First-principles data

| Compound | Space group | System | Functional | Remark | Result |
|---|---|---|---|---|---|
| 2H-aluminum nitride | - | nearest-neighbor Li_Al–Y_Al pair, global-minimum configuration found for each charge state | HSE06 | not checked against measurements | E_f(strained) − E_f(unstrained) for q = -2 at EF = E_VBM, hydrostatic ΔV/V0 = -1.5% 309 meV; E_f(strained) − E_f(unstrained) for q = -2 at EF = E_VBM, hydrostatic ΔV/V0 = +1.5% -314 meV; change in defect formation energy at -2% biaxial strain in the (001) plane for charge state -2, with the Fermi level at the VBM 1232 meV; change in defect formation energy at +2% biaxial strain in the (001) plane for charge state -2, with the Fermi level at the VBM -1322 meV; formation enthalpy change of the defect in charge state -2 with uniaxial loading along [100] to -1% strain, preferred orientation, Fermi energy at the valence-band edge 224 meV; formation enthalpy change of the defect in charge state -2 with uniaxial loading along [100] to +1% strain, preferred orientation, Fermi energy at the valence-band edge -249 meV |
| fcc nickel | - | Sb_Ni center | RPBE | this method missed its lab check | change in defect formation energy at -1.5% volumetric strain under hydrostatic deformation 152 meV; change in defect formation energy at +1.5% volumetric strain under hydrostatic deformation -145 meV; change in defect formation energy at -2% biaxial strain in the (111) plane 296 meV; change in defect formation energy at +2% biaxial strain in the (111) plane -269 meV; ΔEf at -1% strain under uniaxial stress along [100] 29 meV; ΔEf at +1% strain under uniaxial stress along [100] -28 meV |
| HfZrO4 | Pc | C on O's site next to Ga on Hf's site, an ordered alloy, in its lowest form at each charge | HSE06 | not checked against measurements | E_f(strained) − E_f(unstrained) for q = +1 at EF = E_VBM, hydrostatic ΔV/V0 = -1.5% 67 meV; E_f(strained) − E_f(unstrained) for q = +1 at EF = E_VBM, hydrostatic ΔV/V0 = +1.5% -84 meV; change in defect formation energy at -2% biaxial strain in the (001) plane for charge state +1, with the Fermi level at the VBM -105 meV; change in defect formation energy at +2% biaxial strain in the (001) plane for charge state +1, with the Fermi level at the VBM -8 meV; ΔEf (q = +1, EF = E_VBM) at -1% strain under uniaxial stress along [100] 22 meV; ΔEf (q = +1, EF = E_VBM) at +1% strain under uniaxial stress along [100] -36 meV |
| hexagonal La2O3 | P-3m1 | Ge on La's site next to N on O's site, in its lowest form at each charge | HSE06 | the supercell may bias an open shell's anisotropy; not checked against measurements | E_f(strained) − E_f(unstrained) for q = +3 at EF = E_VBM, hydrostatic ΔV/V0 = -1.5% 73 meV; E_f(strained) − E_f(unstrained) for q = +3 at EF = E_VBM, hydrostatic ΔV/V0 = +1.5% -91 meV; change in defect formation energy at -2% biaxial strain in the (001) plane for charge state +3, with the Fermi level at the VBM -69 meV; change in defect formation energy at +2% biaxial strain in the (001) plane for charge state +3, with the Fermi level at the VBM 224 meV; formation enthalpy change of the defect in charge state +3 with uniaxial loading along [100] to -1% strain, preferred orientation, Fermi energy at the valence-band edge 28 meV; formation enthalpy change of the defect in charge state +3 with uniaxial loading along [100] to +1% strain, preferred orientation, Fermi energy at the valence-band edge -35 meV |
| β-silicon nitride | #176 | nearest-neighbor C_N–C_N pair, global-minimum configuration found for each charge state | HSE06 | not checked against measurements | change in defect formation energy at -1.5% volumetric strain under hydrostatic deformation, charge state 0 97 meV; change in defect formation energy at +1.5% volumetric strain under hydrostatic deformation, charge state 0 -99 meV; ΔE_form (-2% biaxial strain, (001) plane, q = 0) 578 meV; ΔE_form (+2% biaxial strain, (001) plane, q = 0) -643 meV; ΔE_form (-1% strain, uniaxial stress ∥ [100], q = 0, most stable orientation) 86 meV; ΔE_form (+1% strain, uniaxial stress ∥ [100], q = 0, most stable orientation) -91 meV |
| cubic boron arsenide | #216 | nearest-neighbor Si_B–Va_B pair, global-minimum configuration found for each charge state | HSE06 | not checked against measurements | E_f(strained) − E_f(unstrained) for q = -1 at EF = E_VBM, hydrostatic ΔV/V0 = -1.5% 144 meV; E_f(strained) − E_f(unstrained) for q = -1 at EF = E_VBM, hydrostatic ΔV/V0 = +1.5% -149 meV; change in defect formation energy at -2% biaxial strain in the (001) plane, most favorable orientation, charge state -1, Fermi level at the VBM 55 meV; change in defect formation energy at +2% biaxial strain in the (001) plane, most favorable orientation, charge state -1, Fermi level at the VBM -620 meV; formation enthalpy change of the defect in charge state -1 with uniaxial loading along [110] to -1% strain, preferred orientation, Fermi energy at the valence-band edge -84 meV; formation enthalpy change of the defect in charge state -1 with uniaxial loading along [110] to +1% strain, preferred orientation, Fermi energy at the valence-band edge -166 meV |
| wurtzite gallium nitride | #186 | nearest-neighbor Sc_Ga–Nᵢ pair, global-minimum configuration found for each charge state | HSE06 | not checked against measurements | E_f(strained) − E_f(unstrained) for q = -1 at EF = E_VBM, hydrostatic ΔV/V0 = -1.5% 312 meV; E_f(strained) − E_f(unstrained) for q = -1 at EF = E_VBM, hydrostatic ΔV/V0 = +1.5% -304 meV; change in defect formation energy at +2% biaxial strain in the (001) plane for charge state -1, with the Fermi level at the VBM -918 meV; formation enthalpy change of the defect in charge state -1 with uniaxial loading along [100] to -1% strain, preferred orientation, Fermi energy at the valence-band edge 34 meV; formation enthalpy change of the defect in charge state -1 with uniaxial loading along [100] to +1% strain, preferred orientation, Fermi energy at the valence-band edge -240 meV |
| B4 zinc oxide | - | nearest-neighbor Cu_Zn–S_O pair, global-minimum configuration found for each charge state | HSE06 | not checked against measurements | change in defect formation energy at -1.5% volumetric strain under hydrostatic deformation, charge state 0 158 meV; change in defect formation energy at +1.5% volumetric strain under hydrostatic deformation, charge state 0 -154 meV; ΔE_form (-2% biaxial strain, (001) plane, q = 0) 241 meV; ΔE_form (+2% biaxial strain, (001) plane, q = 0) -263 meV; ΔE_form (-1% strain, uniaxial stress ∥ [100], q = 0, most stable orientation) 24 meV; ΔE_form (+1% strain, uniaxial stress ∥ [100], q = 0, most stable orientation) -58 meV |
| monoclinic ZrO2 | P21/c | C on O's site next to Sc on Zr's site, in its lowest form at each charge | HSE06 | the pair may not be bound; not checked against measurements | E_f(strained) − E_f(unstrained) for q = -3 at EF = E_VBM, hydrostatic ΔV/V0 = -1.5% 199 meV; E_f(strained) − E_f(unstrained) for q = -3 at EF = E_VBM, hydrostatic ΔV/V0 = +1.5% -138 meV; change in defect formation energy at -2% biaxial strain in the (001) plane for charge state -3, with the Fermi level at the VBM 564 meV; change in defect formation energy at +2% biaxial strain in the (001) plane for charge state -3, with the Fermi level at the VBM -387 meV; ΔEf (q = -3, EF = E_VBM) at -1% strain under uniaxial stress along [100] 171 meV; ΔEf (q = -3, EF = E_VBM) at +1% strain under uniaxial stress along [100] -161 meV |
| HfSiO4 | I41/amd | Ti on Hf's site next to a vacancy of O, in its lowest form at each charge | HSE06 | the supercell may bias an open shell's anisotropy; not checked against measurements | E_f(strained) − E_f(unstrained) for q = +1 at EF = E_VBM, hydrostatic ΔV/V0 = -1.5% -13 meV; E_f(strained) − E_f(unstrained) for q = +1 at EF = E_VBM, hydrostatic ΔV/V0 = +1.5% -11 meV; change in defect formation energy at -2% biaxial strain in the (001) plane for charge state +1, with the Fermi level at the VBM -93 meV; change in defect formation energy at +2% biaxial strain in the (001) plane for charge state +1, with the Fermi level at the VBM -40 meV; formation enthalpy change of the defect in charge state +1 with uniaxial loading along [100] to -1% strain, preferred orientation, Fermi energy at the valence-band edge -103 meV; formation enthalpy change of the defect in charge state +1 with uniaxial loading along [100] to +1% strain, preferred orientation, Fermi energy at the valence-band edge -102 meV |
| wurtzite BeO | P63mc | F on O's site next to a vacancy of O, in its lowest form at each charge | HSE06 | not checked against measurements | E_f(strained) − E_f(unstrained) for q = -1 at EF = E_VBM, hydrostatic ΔV/V0 = -1.5% 90 meV; E_f(strained) − E_f(unstrained) for q = -1 at EF = E_VBM, hydrostatic ΔV/V0 = +1.5% -98 meV; change in defect formation energy at -2% biaxial strain in the (001) plane for charge state -1, with the Fermi level at the VBM -278 meV; change in defect formation energy at +2% biaxial strain in the (001) plane for charge state -1, with the Fermi level at the VBM 26 meV; formation enthalpy change of the defect in charge state -1 with uniaxial loading along [100] to -1% strain, preferred orientation, Fermi energy at the valence-band edge -41 meV; formation enthalpy change of the defect in charge state -1 with uniaxial loading along [100] to +1% strain, preferred orientation, Fermi energy at the valence-band edge 11 meV |
| α-quartz SiO2 | P3221 | C on O's site next to Ga on Si's site, in its lowest form at each charge | HSE06 | the pair may not be bound; the supercell may bias an open shell's anisotropy; depends on the cell's size; not checked against measurements | E_f(strained) − E_f(unstrained) for q = -2 at EF = E_VBM, hydrostatic ΔV/V0 = -1.5% -4 meV; E_f(strained) − E_f(unstrained) for q = -2 at EF = E_VBM, hydrostatic ΔV/V0 = +1.5% 5 meV; change in defect formation energy at -2% biaxial strain in the (001) plane for charge state -2, with the Fermi level at the VBM 87 meV; formation enthalpy change of the defect in charge state -2 with uniaxial loading along [100] to -1% strain, preferred orientation, Fermi energy at the valence-band edge -43 meV; formation enthalpy change of the defect in charge state -2 with uniaxial loading along [100] to +1% strain, preferred orientation, Fermi energy at the valence-band edge -122 meV |